Calculated properties

[PBEsol+D3] Ga₆N₂As₃Sb in No. 156: formation energy per atom = -0.12 eV/atom
[GGA-PBE] Ti₅Nb₂N₇ in No. 12: formation energy per atom = -1.51 eV/atom